Computed values

r2SCAN run on orthorhombic AlMgSc3 (space group Cmcm) finished: nearest neighbours (Sc–Al) = 2.99 Å, nearest neighbours (Sc–Mg) = 3.01 Å
r2SCAN run on cubic ZnNb3 (space group Pm-3n) finished: nearest neighbours (Nb–Nb) = 2.57 Å, nearest neighbours (Nb–Zn) = 2.88 Å
r²SCAN+rVV10 run on Ag2HgSiTe4 (space group I-42m) finished: nearest neighbours (Si–Te) = 2.53 Å, nearest neighbours (Ag–Te) = 2.75 Å, nearest neighbours (Hg–Te) = 2.87 Å
r²SCAN+U run on monoclinic Fe6O7F5 (space group C2) finished: nearest neighbours (Fe–O) = 1.85 Å, nearest neighbours (Fe–F) = 2.00 Å
r²SCAN+U run on monoclinic Cr4Tb3LaO12 (space group Pm) finished: nearest neighbours (Cr–O) = 1.96 Å, nearest neighbours (Tb–O) = 2.26 Å, nearest neighbours (La–O) = 2.36 Å
r2SCAN run on tetragonal Mg4ScCa3 (space group P4/mmm) finished: nearest neighbours (Sc–Mg) = 3.16 Å, nearest neighbours (Ca–Mg) = 3.42 Å
r2SCAN run on Sc2Ru5SnB2 (space group P4/mbm) finished: nearest neighbours (Ru–B) = 2.18 Å, nearest neighbours (Ru–Sn) = 2.69 Å, nearest neighbours (Sc–B) = 2.72 Å
r2SCAN run on tetragonal AuCo3Sc4 (space group P4/mmm) finished: nearest neighbours (Sc–Co) = 2.69 Å, nearest neighbours (Sc–Au) = 2.93 Å
r2SCAN run on orthorhombic NiZr3O (space group Cmcm) finished: nearest neighbours (Zr–O) = 2.29 Å, nearest neighbours (Zr–Ni) = 2.65 Å
r²SCAN+rVV10 run on rhombohedral PuTl3Rb3Br8 (space group R-3m) finished: nearest neighbours (Pu–Br) = 3.02 Å, nearest neighbours (Tl–Br) = 3.32 Å, nearest neighbours (Rb–Br) = 3.38 Å
r²SCAN+rVV10 run on orthorhombic TiFr2Te3 (space group Cmcm) finished: nearest neighbours (Ti–Te) = 2.58 Å, nearest neighbours (Fr–Te) = 3.86 Å
r²SCAN+rVV10 run on orthorhombic UIBr2 (space group Cmcm) finished: nearest neighbours (U–Br) = 3.05 Å, nearest neighbours (U–I) = 3.16 Å
r2SCAN run on orthorhombic Ba2SbO5 (space group Pnma) finished: nearest neighbours (Sb–O) = 1.94 Å, nearest neighbours (Ba–O) = 2.68 Å
r2SCAN run on YAu3 (space group Pmmn) finished: nearest neighbours (Au–Au) = 2.93 Å, nearest neighbours (Y–Au) = 2.99 Å
r²SCAN+rVV10 run on triclinic C3H6LiO7P (space group P-1) finished: nearest neighbours (H–O) = 0.97 Å, nearest neighbours (H–C) = 1.08 Å, nearest neighbours (C–O) = 1.24 Å, nearest neighbours (C–C) = 1.33 Å, nearest neighbours (P–O) = 1.50 Å, nearest neighbours (Li–O) = 1.89 Å
r²SCAN+rVV10 run on Cs3SbCl7 (space group P4/mbm) finished: nearest neighbours (Sb–Cl) = 2.50 Å, nearest neighbours (Cs–Cl) = 3.41 Å